First-principles data

crystal	case	theory	remark	result
a-InGaZnO (In:Ga:Zn = 3:1:2)	In atom (bonded to 5 O; 3.90 Å from the defect) at an O vacancy holding two H (charge +2; as one H on metal and a hydroxyl; the missing O was bonded to 4 In; nearest metals In at 2.1 Å, In at 2.3 Å, In at 2.3 Å, In at 2.6 Å and Ga at 3.5 Å)	LAK on r2SCAN geometries	such values missed their lab check, which had only other elements; a learned potential made the glass; the sign means little, as η is near 1	quadrupole coupling C_Q of ¹¹⁵In -184 MHz
transition state of the gas-phase protolysis WH2Cp2 + CH3CH2OH → WH2(CH3CH2O)Cp + CpH	singlet reaction channel	ωB97X-D3(BJ)	-	W-C distance (breaking bond) 2.14 Å; W-C Mayer bond order (breaking bond) 2.17; H-O distance (breaking bond) 1.24 Å; H-O Mayer bond order (breaking bond) 0.39; W-O distance (forming bond) 2.10 Å; W-O Mayer bond order (forming bond) 0.58
amorphous indium gallium oxide with an atomic In:Ga ratio of 2:1	O atom (bonded to 2 In and 1 Ga; 3.14 Å from the defect) at an O vacancy (charge +2; the missing O was bonded to 3 In; nearest metals In at 2.2 Å, In at 2.3 Å, In at 2.5 Å, In at 3.4 Å and In at 3.4 Å)	r2SCAN	not checked against measurements; a learned potential made the glass; without the cell's charged background, about 0.2 eV higher per unit of positive charge; with the core hole its sign may differ	initial-state O 1s binding-energy shift (relative to its element's mean in the defect-free film) -0.17 eV; initial-state O 1s binding-energy shift (relative to the same atom without the defect) 0.54 eV
a Ga vacancy near the interface of SiO2 on the polar faces of GaN	5.9 Å into the GaN from interface 1, the Ga face, (0001), of GaN against SiO2, at a site bonded to 4 N, Fermi level at the VBM of GaN, against α-Ga	HISS	one site in one model; a hybrid's energy for a metal is a doubtful reference; not checked against measurements	formation energy (charge 0) 8.03 eV; formation energy (charge -1) 9.64 eV